DFT results

SnGeSi$_{2}$O$_{8}$ [Cmm2], -2% biaxial strain in the (001) plane | rigid-ion Morse (force field) | strain energy 11.93 meV/atom | mean in-plane stress (negative in compression) -10.50 GPa